Computed values

Formula, Symmetry, Case, Theory, Result
FeZn2, "I4/mmm, tetragonal", -, r²SCAN, volume 13 Å³/atom
La3V2N6, "I4/mmm, tetragonal", -, r²SCAN, bulk modulus 163 GPa
sulvanite copper niobium selenide, -, temperature: 300, HSE, lattice thermal conductivity in its best direction at 300 K by the Boltzmann equation in HSE06 4.51 W/(m K); mean lattice thermal conductivity with one isotope of each element at 300 K by the Boltzmann equation in HSE06 4.58 W/(m K); share of the heat-carrying phonons' scattering that is by four-phonon collisions at 300 K by the Boltzmann equation in HSE06 13.2 %; free path beyond which half of the heat is carried at 300 K by the Boltzmann equation in HSE06 72.0 nm; lattice thermal conductivity along a at 300 K by the Boltzmann equation in HSE06 4.51 W/(m K); lattice thermal conductivity along b at 300 K by the Boltzmann equation in HSE06 4.51 W/(m K)
zinc-blende ZnTe, -, -, mBJ, calculated excess of the least direct gap over the band gap in mBJ 0.00 eV